Mg4Sn3SiN8 [R3m, rhombohedral] was studied in HSE06 (remark: doubtful: it includes the strain energy of another functional's geometry), where its energy of mixing from MgSnN2 and MgSiN2 in the R3m structure equals 15.56 meV/atom.